Computed values

* cleavage of the boron–nitrogen bond of B(NH2)2-NHB(NH2)2, a cluster model of BN, by water in aqueous solution, associative reaction in pure water with 3 more waters included explicitly: ωB97M-V/C-PCM//B3LYP-D4 (remark: this method missed its lab check; in ωB97M-V/SMD it lies below a neighboring minimum, so is no barrier from that side) ΔG‡(TS2, H transfer) measured from the separated reactants at 25 °C 57.0 kJ mol⁻¹, Gibbs energy ΔG of transition state 3 (hydrogen transfer step) with respect to infinitely separated reactants at 25 °C 61.9 kJ mol⁻¹
* the aqueous oxidation of the Ge-Si bond of GeH2(OH)-SiH3 (a cluster model of SiGe) by H2O2 with HCl, 3 further explicit waters, etchant at 1 mol/L, its parts already together, multistep oxidation: ωB97M-V/SMD//B3LYP-D4 (remark: this method missed its lab check; no saddle was found, so a constrained structure stands in for it) ΔG‡(TS2) with respect to the separated reactants for Ge–Si bond scission at 25 °C 61.6 kJ mol⁻¹
* the aqueous cleavage of the Ge-O bond of Ge(OGeH3)(OH)2-OGeH3 (a cluster model of GeO2) by acid hydrolysis with H3O⁺, 3 further explicit waters, etchant at 1 mol/L, associative path: LC-ωPBE-D3(BJ)/SMD//B3LYP-D4 (remark: this method missed its lab check; in ωB97M-V/SMD it lies below a neighboring minimum, so is no barrier from that side; probably too high, as the hydronium must stay beside the bond) ΔG‡(TS2, H transfer) measured from the separated reactants at 25 °C 47.2 kJ mol⁻¹
* aqueous SiF3-NHBH2 + HF2⁻ reaction (Si–N cleavage, SiBN cluster model), 1 M etchant, 3 more waters treated explicitly, associative channel: LC-ωPBE-D3(BJ)/SMD//B3LYP-D4 (remark: this method missed its lab check; in ωB97M-V/SMD it lies below a neighboring minimum, so is no barrier from that side) ΔG‡(TS2, H transfer) measured from the separated reactants at 25 °C 30.7 kJ mol⁻¹, Gibbs energy of the third transition state relative to the separated reactants (Si-O forms and Si-N breaks, 25 °C) 26.8 kJ/mol